| Formula | Symmetry | Theory | Result |
|---|---|---|---|
| trigonal TlSrPuBr6 | P-31c | r2SCAN+U | magnitude of the Pu spin magnetic moment with spin-orbit coupling 4.65 Bohr magnetons; total spin magnetic moment with spin-orbit coupling 4.86 μB per formula unit |
| tetragonal MnPd4Au3 | I4/mmm | r2SCAN meta-GGA | magnitude of the Mn spin magnetic moment with spin-orbit coupling 4.25 Bohr magnetons; total spin magnetic moment with spin-orbit coupling 4.82 μB per formula unit |
| SnP3O9 | P-6c2 | r2SCAN meta-GGA | magnitude of the Sn spin magnetic moment with spin-orbit coupling 0.17 Bohr magnetons |
| tetragonal CoRhPt2 | P4mm | r2SCAN meta-GGA | magnitude of the Co spin magnetic moment with spin-orbit coupling 2.27 Bohr magnetons; magnitude of the Rh spin magnetic moment with spin-orbit coupling 0.96 Bohr magnetons; total spin magnetic moment with spin-orbit coupling 3.71 μB per formula unit |
| monoclinic FePt3Al | C2/c | r2SCAN meta-GGA | magnitude of the Fe spin magnetic moment with spin-orbit coupling 3.35 Bohr magnetons; magnitude of the Pt spin magnetic moment with spin-orbit coupling 0.20 Bohr magnetons; total spin magnetic moment with spin-orbit coupling 3.85 μB per formula unit |
| tetragonal VW3Cr4 | P4/mmm | r2SCAN meta-GGA | magnitude of the V spin magnetic moment with spin-orbit coupling 1.06 Bohr magnetons; total spin magnetic moment with spin-orbit coupling 0.94 μB per formula unit |
| orthorhombic Fe2TaSi | Cmcm | r2SCAN meta-GGA | magnitude of the Fe spin magnetic moment with spin-orbit coupling 2.08 Bohr magnetons |
| monoclinic NaUF5·H2O | P21/c | r2SCAN+U | magnitude of the U spin magnetic moment with spin-orbit coupling 1.57 Bohr magnetons |
| monoclinic Ag2Ni2TeO6 | C2/m | r2SCAN+U | magnitude of the Ni spin magnetic moment with spin-orbit coupling 1.68 Bohr magnetons |
| LiNpVO6 | P-1 | r2SCAN meta-GGA | magnitude of the Np spin magnetic moment with spin-orbit coupling 0.74 Bohr magnetons; total spin magnetic moment with spin-orbit coupling 0.93 μB per formula unit |
| tetragonal GdHgSbO | P4/nmm | r2SCAN meta-GGA | magnitude of the Gd spin magnetic moment with spin-orbit coupling 6.85 Bohr magnetons |
| rhombohedral Cs4La3USe8 | R-3m | r2SCAN+rVV10 | magnitude of the U spin magnetic moment with spin-orbit coupling 2.59 Bohr magnetons |
| hexagonal UCoAl4 | P-62m | r2SCAN meta-GGA | magnitude of the U spin magnetic moment with spin-orbit coupling 1.84 Bohr magnetons |
| rhombohedral KBa3US6 | R-3c | r2SCAN+rVV10 | magnitude of the U spin magnetic moment with spin-orbit coupling 1.09 Bohr magnetons |
| tetragonal Ni2RhPt | I4/mmm | r2SCAN meta-GGA | magnitude of the Ni spin magnetic moment with spin-orbit coupling 0.96 Bohr magnetons; magnitude of the Rh spin magnetic moment with spin-orbit coupling 0.85 Bohr magnetons; magnitude of the Pt spin magnetic moment with spin-orbit coupling 0.40 Bohr magnetons; total spin magnetic moment with spin-orbit coupling 3.00 μB per formula unit |
| orthorhombic Hf2SnF11 | Ibam | r2SCAN meta-GGA | magnitude of the Sn spin magnetic moment with spin-orbit coupling 0.27 Bohr magnetons |